DFT results

DFT-HSE06 gives GaAl3NbZr in R3m an incompressibility of 136 GPa.